DFT results

Task: estimate the RPBE//rev-vdW-DF2 result for the reaction N2H4* → NH2NH* + H* on Ir(211).
Answer: activation barrier from the adsorbed reactant 0.75 eV and energy of the transition state relative to the gas-phase reactant -0.48 eV

Task: estimate the RPBE//rev-vdW-DF2 result for the reaction NO* → N* + O* on Ni(111).
Answer: activation barrier from the adsorbed reactant 1.55 eV

Q: What does rev-vdW-DF2 give for the reaction cyclo[C(CF3)CHC(CF3)OSiHO]* → cyclo[C(CF3)CHC(CF3)OSiO]* + H* on Rh(111) (remark: this method missed its lab check)?
A: The activation barrier from the adsorbed reactant is 0.38 eV.

Q: What does RPBE//rev-vdW-DF2 give for the reaction Al(C2H5)(EtCp)* → Al(EtCp)* + C2H5* on Al/Co-terminated CoAl(110) (remark: the program warned about an electronic state)?
A: The activation barrier from the adsorbed reactant is 1.51 eV.

Q: What does r2SCAN+rVV10//rev-vdW-DF2 give for the elementary step MoOCl4* → MoCl4* + O* on Si-terminated MoSi2(10-11) (hexagonal phase) (remark: the same calculation in rev-vdW-DF2 missed its lab check; it probably has a faster way to split; only an estimate, as no saddle converged; further bonds break past the saddle)?
A: The activation barrier from the adsorbed reactant is 0.81 eV and the energy of the transition state relative to the gas-phase reactant is -3.03 eV.

Task: estimate the optB88-vdW//rev-vdW-DF2 result for HCOO(ads) → CO2(ads) + H(ads) on the Mo(110) surface (remark: the same calculation in rev-vdW-DF2 missed its lab check).
Answer: activation barrier from the adsorbed reactant 0.68 eV

Task: estimate the RPBE//rev-vdW-DF2 result for SiH3I* → SiH2I* + H* on the Si-terminated NiSi2(111) surface (remark: the reactant is unbound in this method, so this means little).
Answer: activation barrier from the adsorbed reactant 0.60 eV

Task: estimate the RPBE//rev-vdW-DF2 result for the reaction CH2CH* → CH2* + CH* on W(110).
Answer: activation barrier from the adsorbed reactant 0.86 eV

Task: estimate the rev-vdW-DF2 result for the Co(CH2CHCH2)* → Co* + CH2CHCH2* step on silicon-terminated CoSi2(111) (remark: this method missed its lab check).
Answer: activation barrier from the adsorbed reactant 0.94 eV

Task: estimate the optB88-vdW//rev-vdW-DF2 result for the reaction cyclo[CH2CH2CHCHCH]* → CpH* + H* on Co(0001) (remark: the same calculation in rev-vdW-DF2 missed its lab check).
Answer: activation barrier from the adsorbed reactant 0.36 eV

Task: estimate the rev-vdW-DF2 result for AlClF(a) → AlCl(a) + F(a) on IrAl(110)-Al/Ir (remark: this method missed its lab check).
Answer: activation barrier from the adsorbed reactant 1.01 eV

Task: estimate the optB88-vdW//rev-vdW-DF2 result for the reaction WI2* → WI* + I* on Si-terminated tetragonal WSi2(112) (remark: the same calculation in rev-vdW-DF2 missed its lab check).
Answer: activation barrier from the adsorbed reactant 0.23 eV

Q: What does optB88-vdW//rev-vdW-DF2 give for the reaction Cu(Me-amd)* → Cu(CH3NC(CH3)NCH2)* + H* on Al-terminated θ-CuAl2(001) (Me-amd: N,N'-dimethylacetamidinate) (remark: the same calculation in rev-vdW-DF2 missed its lab check; the surface itself rearranges)?
A: The activation barrier from the adsorbed reactant is 0.64 eV and the energy of the transition state relative to the gas-phase reactant is -3.85 eV.

Task: estimate the optB88-vdW//rev-vdW-DF2 result for the formation of cyclo[CH(Si)CHCHCHCH]* and Cl* from cyclo[CH(SiCl)CHCHCHCH]* on the Si termination of MnP-type RhSi(011) (lattice constants b < a < c) (remark: the same calculation in rev-vdW-DF2 missed its lab check).
Answer: activation barrier from the adsorbed reactant 0.22 eV

Task: estimate the optB88-vdW//rev-vdW-DF2 result for release of N,N'-dimethylacetamidinate from adsorbed Al(Me-amd)(CH3)2 as Me-amd*, leaving Al(CH3)2*, on Al/Ni-terminated NiAl(110) (Me-amd: N,N'-dimethylacetamidinate) (remark: the same calculation in rev-vdW-DF2 missed its lab check).
Answer: activation barrier from the adsorbed reactant 0.37 eV and energy of the transition state relative to the gas-phase reactant -1.11 eV

Task: estimate the rev-vdW-DF2 result for COH* → OH* + C* on Ru(10-11) (remark: this method missed its lab check).
Answer: activation barrier from the adsorbed reactant 1.01 eV

Q: What does RPBE//rev-vdW-DF2 give for the elementary step SiClF3* + * → SiClF2* + F* on C54-TiSi2(111) with Si termination (remark: DFT didn't follow the whole path; the reactant is unbound in this method, so this means little)?
A: The activation barrier from the adsorbed reactant is 1.08 eV.

Task: estimate the r2SCAN+rVV10//rev-vdW-DF2 result for the reaction Ta((CH3)3CNH2)N* → TaN* + (CH3)3CNH2* on N-terminated ε-TaN(10-11) (remark: the same calculation in rev-vdW-DF2 missed its lab check).
Answer: activation barrier from the adsorbed reactant 1.78 eV

Q: What does RPBE//rev-vdW-DF2 give for the elementary step *CH3CH2CH2CH3 → *CH3CH2CH2CH2 + *H on the Ni/Si-terminated (010) facet of NiSi in the cell setting with b < a < c (remark: the reactant is unbound in this method, so this means little)?
A: The activation barrier from the adsorbed reactant is 1.51 eV.

Task: estimate the r2SCAN+rVV10//rev-vdW-DF2 result for the reaction cyclo[C(CH3)(SiI3)CHCHCHCH]* → (MeCp)* + SiI3* on Si-terminated PtSi(011) (axes b < a < c) (remark: the same calculation in rev-vdW-DF2 missed its lab check).
Answer: activation barrier from the adsorbed reactant 1.30 eV and energy of the transition state relative to the gas-phase reactant -0.97 eV

Task: estimate the RPBE//rev-vdW-DF2 result for the reaction SiClF3* → SiClF2* + F* on Si-terminated Mo3Si(110) (remark: the reactant is unbound in this method, so this means little).
Answer: activation barrier from the adsorbed reactant 1.06 eV

Task: estimate the rev-vdW-DF2 result for scission of surface-bound CH3NC(CH3)(O)O into surface-bound CH3C(O)O and CH3N on Cu(111) (remark: this method missed its lab check).
Answer: activation barrier from the adsorbed reactant 0.41 eV

Q: What does rev-vdW-DF2 give for the reaction Mo(N(CH3)2)(NH3)* → Mo(HN(CH3)2)(NH2)* on Mo/N-terminated β-Mo2N(001) (remark: this method missed its lab check)?
A: The activation barrier from the adsorbed reactant is 1.48 eV.

Q: What does optB88-vdW//rev-vdW-DF2 give for the reaction Al(MeCp)Cl* → AlCl* + (MeCp)* on Al/Sc-terminated Al3Sc(111) (remark: the same calculation in rev-vdW-DF2 missed its lab check; the saddle is mainly another motion than the bond's breaking)?
A: The activation barrier from the adsorbed reactant is 0.28 eV.